{"compound": "the reaction Ta(CH3)2Cl2* → Ta(CH3)2Cl* + Cl* on N-terminated ε-TaN(10-11)", "method": "rev-vdW-DF2", "remark": "this method puts whole depositions too far uphill", "energy change of the surface reaction, each species adsorbed on its own [eV]": -0.80}
{"compound": "Br-substituted, initially bare wurtzite ZnO(10-10) (1.5 O nm⁻² removed, 2 Br added per O removed)", "system": "A = 1.34 nm² per surface cell", "method": "RPBE//r2SCAN+rVV10", "ΔE_vac vs. the unmodified surface (referenced to the potential deep in the slab) [eV]": 0.48}
{"compound": "gas-phase reaction Hf(CH3O)3Cp + Si(OH)(CH3)(OSiH3)2 → Hf(OSi(CH3)(OSiH3)2)(CH3O)2Cp + CH3OH", "system": "second reactant: a molecular model of a silanol beside a methyl; surface modeled: a low-k organosilicate", "method": "transition-state theory with Eckart tunneling on ωB97M-V//ωB97X-D3(BJ)", "remark": "not checked against measurements; overstated, as the saddle lies below the reactants", "log10 rate constant (cm3 molecule-1 s-1, 100 °C, high-P limit)": -12.5, "log10 rate constant (cm3 molecule-1 s-1, 200 °C, high-P limit)": -13.8, "log10 rate constant (cm3 molecule-1 s-1, 300 °C, high-P limit)": -14.6, "log10 rate constant (cm3 molecule-1 s-1, 400 °C, high-P limit)": -15.2}
{"compound": "an isolated pair of neutral Mg and Xe atoms", "system": "lowest electronic state found, positive if the Xe end is positive", "method": "scalar-relativistic r2SCAN", "dipole moment at a separation of 1.8 Å [D]": 5.69, "dipole moment at a separation of 2 Å [D]": 5.64, "dipole moment at a separation of 2.2 Å [D]": 5.28, "dipole moment at a separation of 2.4 Å [D]": 4.66, "dipole moment at a separation of 2.6 Å [D]": 3.91, "dipole moment at a separation of 2.8 Å [D]": 3.14}
{"compound": "Ga_i in amorphous AlN", "system": "lowest-energy site per supercell, averaged over supercells", "method": "r²SCAN", "remark": "not checked against measurements; a learned potential made the glass", "(+1/+3) transition level above the valence band [eV]": 0.82}
{"compound": "dissociation of SiClI2* into SiClI* and I* on the Si-terminated TiSi(210) surface (lattice parameters b < c < a)", "method": "rev-vdW-DF2", "remark": "not checked against measurements", "energy change of the surface reaction, each species adsorbed on its own [eV]": -0.17}
{"compound": "first intermediate in the aqueous cleavage of the Si-N bond of SiF2-NH in the ring SiF2NH(SiH2NH)2 (a cluster model of silicon nitride) by HF2⁻", "system": "3 further explicit waters, etchant at 1 mol/L, associative path; at this point: adduct", "method": "B3LYP-D4/C-PCM", "d(Si–N) for the bond to the leaving group [angstrom]": 1.757}
{"compound": "tetragonal HfSiSe", "space_group": "P4/nmm", "system": "at the r2SCAN equilibrium geometry", "method": "r²SCAN", "vF (Fermi-surface average) [×10⁵ m/s]": 8.04}
{"compound": "gas-phase dissociation SnMe(CF3)⁺ → SnMe + CF3⁺", "method": "ωB97M-V//ωB97X-D3(BJ)", "remark": "not checked against measurements", "D(0 K) [eV]": 2.88}
{"compound": "TiO2 (rutile phase, 8-f.u. supercell, 1 Ti replaced with Zr)", "system": "(110) film coherently strained to IrO2, space group P1, ideal rutile axes with a ≤ b", "method": "r2SCAN+rVV10", "remark": "not checked against measurements; for one orientation of the dopants; the cell is polar, so this may be a frozen ferroelectric's response; undoped rutile TiO2 comes out much too soft; includes local shifts around the defects", "ionic contribution to the polarization based on formal charges [μC/cm²]": 23.0}
{"compound": "interstitial H in amorphous Ga-Zn oxide (Ga:Zn = 2:1)", "system": "charge +1, as a hydroxyl whose O is bonded to Ga at 1.93 Å, Zn at 2.08 Å, Zn at 2.16 Å, with the next O 2.12 Å from H", "method": "r²SCAN", "remark": "a learned potential made the glass; this method's wavenumbers just missed their lab check", "harmonic O-H stretching frequency [cm⁻¹]": 3608, "oxygen–hydrogen bond length [angstrom]": 0.973, "Bader net charge on hydrogen [e]": 0.59}
{"compound": "gaseous PH2Cl", "system": "name: chlorophosphine", "method": "binary-encounter-Bethe (BEB) theory on Hartree-Fock orbitals with an ωB97M-V threshold", "remark": "not checked against measurements", "maximum of the total ionization cross section σ_ion(E) for electron collisions [Å²]": 7.41, "E(σ_max) for electron-impact ionization [eV]": 65}
{"compound": "amorphous SiO2 of ordinary density, built by bond switching", "system": "reaction Si-O + H2O → Si-OH + H-O of one molecule with one Si-O bond, at one 1.6 Å bond picked as typical, with the attacked Si bonded to 4 O, and the leaving O to 2 Si at an angle of 156° to the bond", "method": "PBE0-D3(BJ) on r2SCAN+rVV10 geometries", "remark": "the glass is a bond-switching model", "calculated HOMO–LUMO gap at Γ of the initial molecule-free cell [eV]": 8.32, "calculated Γ-point band gap of the supercell in the pre-reaction complex [eV]": 7.71, "calculated electronic gap of the cell at k = 0 in the transition state (TS) [eV]": 7.92, "calculated cell bandgap at the Γ point after the reaction [eV]": 8.17}
{"compound": "CO2 adsorbed on germanium (100)-(2×1) terminated with one Cl per dimer atom", "system": "undissociated, 0.78 molecules/nm²", "method": "r2SCAN+rVV10", "remark": "not checked against measurements", "electronic adsorption energy ΔE_ads, exothermic negative [eV]": -0.33}
{"compound": "the aqueous cleavage of the Si-O bond of Si(OH)2F-OSiH3 (a cluster model of SiO2) by HF with HCl", "system": "3 further explicit waters, etchant at 1 mol/L, its parts already together, associative path", "method": "ωB97M-V/SMD//B3LYP-D4", "remark": "this method missed its lab check", "electronic energy change from the isolated reactants to the product complex [kJ/mol]": -64.3}
{"compound": "amorphous In-Ga oxide (In:Ga = 3:1)", "system": "In atom (bonded to 5 O at 2.02 to 2.35 Å), defect-free, quenched sample 1", "method": "r²SCAN", "remark": "such values missed their lab check, which had only other elements; a learned potential made the glass", "¹¹⁵In NQCC (C_Q) [MHz]": -202, "electric field gradient asymmetry parameter": 0.76}
{"compound": "gas-phase dissociative ionization e⁻ + Hf(vinyl)Cl3 → HfCl3⁺ + C2H3 + 2 e⁻", "method": "PBE0-D3(BJ)//ωB97X-D3(BJ)", "remark": "not checked against measurements", "thermodynamic threshold energy at 0 K [eV]": 11.40}
{"compound": "two-atom system of uncharged Ne and Ti in free space", "system": "lowest state identified, spin-unrestricted SCF", "method": "scalar-relativistic MP2", "remark": "unlike r2SCAN's", "N↑ − N↓ at 0.125 Å separation": 0.00, "N↑ − N↓ at 0.2 Å separation": 2, "N↑ − N↓ at 1.8 Å separation": 2, "N↑ − N↓ at 2 Å separation": 2, "N↑ − N↓ at 2.2 Å separation": 2, "N↑ − N↓ at 2.4 Å separation": 2}
{"compound": "cubic BAs", "space_group": "F-43m", "system": "(110) antiphase boundary, after in-plane rigid-body translation from the ideal configuration", "method": "LDA on r2SCAN geometries", "remark": "not checked against measurements", "fault energy per unit area [mJ/m²]": 301}
{"compound": "aqueous cleavage of the Ti-N bond of Ti(NH2)3-NHTi(NH2)3 (a cluster model of a nitrogen-rich nitride of Ti) by HF", "system": "3 additional explicit H₂O, etchant at 1 mol L⁻¹, path starting with binding of the new group at the metal center", "method": "PBE0-D3(BJ)/SMD//B3LYP-D4", "remark": "this method missed its lab check; includes the metal's uptake of water; the metal may hold too few waters; forms with a further bridge, which can be much lower, were left out", "G(reactant complex) − G(separated reactants) at 25 °C [kJ/mol]": -361.7, "Gibbs free energy of the first transition state (Ti-F bond formation) relative to the separated reactants at 25 °C [kJ/mol]": -357.0, "Gibbs free energy of the intermediate (bond intact, new non-water ligand on the metal) relative to the separated reactants at 25 °C [kJ/mol]": -391.3, "Gibbs free energy change ΔG on going from the separated reactants to the second TS (Ti–N scission) at 25 °C [kJ/mol]": -366.5, "product-complex free energy at 25 °C, referenced to the free reactants [kJ/mol]": -388.5}
{"compound": "defect complex of an oxygen vacancy and an added hydrogen atom near the a-SiO2/a-InGaZnO4 heterointerface", "system": "0.8 Å deep in a-InGaZnO4, measured from interface 1", "method": "HSE", "remark": "one site in one model; one charge is only metastable; the passivant doesn't stay bonded at the defect; includes a wider rearrangement of the stack; this method missed its lab check", "+3/+1 trap level above the valence band edge of amorphous InGaZnO4 [eV]": 2.70}
{"compound": "a Wulff-shaped particle of cubic (Fm-3m) HfO2", "system": "bare, from bulk and surface energies alone", "method": "one-shot HSE06 on r2SCAN+rVV10 orbitals and geometries", "remark": "the same calculation in r2SCAN+rVV10 missed its lab check; rests on films that keep their phase only while their symmetry is held; rough under about 2 nm", "equivalent sphere diameter below which it is more stable than the monoclinic (P21/c) phase (at that phase's density) [nm]": 1.7}
{"compound": "amorphous-phase InGaZnO4", "system": "Zn atom (neighbours O at 1.91, 1.97, 2.02 and 2.15 Å; nearest metal Ga at 2.80 Å; 4.22 Å from the defect) at an O vacancy holding one H (charge 0; as H on metal; the missing O was bonded to 2 Ga and 1 Zn; nearest metals Ga at 1.9 Å, Zn at 2.5 Å, Ga at 2.9 Å, Ga at 3.0 Å and In at 3.6 Å)", "method": "HSE06 on r2SCAN geometries", "remark": "a learned potential made the glass; this form is never the stable one in HSE06", "site-projected s spin magnetisation (PAW sphere) [electrons]": 0.006, "p spin population ρp inside the atom's PAW sphere [electrons]": 0.016, "atomic d spin population ρd within the PAW radius [electrons]": 0.019}
{"compound": "the gas-phase dissociative electron attachment e⁻ + SiCl(OSiH3) → SiCl⁻ + SiH3O", "method": "PBE0-D3(BJ)//ωB97X-D3(BJ)", "remark": "not checked against measurements", "thermodynamic threshold energy at 0 K [eV]": 3.96}